First-principles data

When Co1 Ni2 S6 [C2/m, no. 12] is calculated with r2SCAN+rVV10, the absorption of a small sphere in water (400 to 700 nm) is 16 μm²/μm³ and the absorption of a small sphere in water (700 to 1350 nm) is 4.9 μm²/μm³.

We ran DFT (r2SCAN) on Ge4 La2 Pd3 Sn1 [P-4m2, no. 115] and found that its resistivity times mean free path along worst axis is 84.6 ×10⁻¹⁶ Ω m².

When Au1 N2 Ni6 Zn1 [Fm-3m, no. 225] is calculated with DFT (r2SCAN), the colour CIELAB (L*) is 66, the colour CIELAB (a*) is -2, the colour CIELAB (b*) is -1 and the colour CIELAB (C*) is 3.

When Br6 Ge1 Ho1 Tl1 [P312, no. 149] is calculated with r2SCAN+rVV10, the electron effective mass is 1.20 electron masses.

When Ca3SbTe [Cmce] is calculated with r2SCAN+rVV10, the distance to the next valence band is 0.55 eV.

We ran r2SCAN+U on Br2 Cl4 K2 Pu1 [C2/m, no. 12] and found that its quadrupole coupling size (Br) is 79.9 MHz, its highest NQR line (Br) is 40.0 MHz, its field gradient Vzz (Cl) is 4.20 ×10²¹ V/m², its field gradient's asymmetry (Cl) is 0.04, its quadrupole coupling size (Cl) is 8.29 MHz and its highest NQR line (Cl) is 4.15 MHz.

When K1 Pu1 S3 Zn1 [Cmcm, no. 63] is calculated with r2SCAN+rVV10 shifted to the HSE06 gap, the refractive index at 589 nm (along a) is 2.42, the refractive index at 589 nm (along b) is 2.11 and the refractive index at 589 nm (along c) is 2.31.

When O7 Y2 Zr2 [C2/m, no. 12] is calculated with DFT (r2SCAN), the electron mass (at 13° from the normal to the ab plane) is 0.48 m_e, the electron mass (along b) is 0.54 m_e and the electron mass (at 13° from a) is 0.56 m_e.